Computed values

reaction Rh(EtCp)(chd)(g) + 57/2 N2O(g) → Rh(s) + 13 CO2(g) + 6 H2(g) + 57/2 N2(g) + 5/2 H2O(g), chd: 1,3-cyclohexadiene
functional: RPBE//rev-vdW-DF2
remark: this method missed its lab check, putting depositions too far uphill
reaction energy without zero-point or thermal corrections: -67.74 eV
reaction Gibbs energy at 200 °C with all gaseous species at partial pressures of 1 bar: -84.12 eV
reaction Gibbs energy at 300 °C with all gaseous species at partial pressures of 1 bar: -87.05 eV
reaction Gibbs energy at 400 °C with all gaseous species at partial pressures of 1 bar: -90.04 eV

reaction IrCp(CO)2(g) + 9/4 H2(g) → Ir(s) + 3/4 CpH(g) + 2 CO(g) + 5/4 CH4(g)
functional: RPBE//rev-vdW-DF2
remark: this method missed its lab check, putting depositions too far uphill
reaction energy without zero-point or thermal corrections: -0.39 eV
reaction Gibbs energy at 200 °C with all gaseous species at partial pressures of 1 bar: -0.85 eV
reaction Gibbs energy at 300 °C with all gaseous species at partial pressures of 1 bar: -0.99 eV
reaction Gibbs energy at 400 °C with all gaseous species at partial pressures of 1 bar: -1.13 eV